## LiScPdSn (space group F-43m), neutral Sn vacancy, 32-atom cell
HSE06 results
theoretical gap between filled and empty levels: 0.000 eV

## Ga4NP2As (space group P-4m2), neutral Ga-on-As antisite, 32-atom cell
HSE06 results
theoretical gap between filled and empty levels: 0.000 eV
largest spin moment on one atom: 0.000 μB

## Ge2Bi2Te5 (space group No. 160), Mg substituting for Bi (MgBi) (site 1 of 2), 25% Mg
r²SCAN+rVV10 results
theoretical gap between filled and empty levels: 0.000 eV

## stannite Cu2ZnSiTe4 (space group No. 121), Re substituting for Cu (ReCu), 1 in 10
r²SCAN+rVV10 results
remark: doubtful: the moment doesn't fit the electron count, so bands are partly filled on this k-mesh
theoretical gap between filled and empty levels: 0.000 eV

## Y3Sc4N7 (space group No. 166)
AM05 results
theoretical gap between filled and empty levels: 0.000 eV

## chalcopyrite CuBSe2 (space group I-42d), Ir substituting for Cu, 1 in 8
HSE06 results
theoretical gap between filled and empty levels: 0.934 eV

## VPtSe4, Nb substituting for vanadium (Nb(V)) in a sheet, 1 in 6
PBEsol results
remark: doubtful: the moment doesn't fit the electron count, so bands are partly filled on this k-mesh
theoretical gap between filled and empty levels: 0.000 eV

## Ta2NbVN4 (space group No. 187), O substituting for N (O(N)) (next to 3 Ta and 3 V), 1 in 16
r²SCAN+rVV10 results
theoretical gap between filled and empty levels: 0.000 eV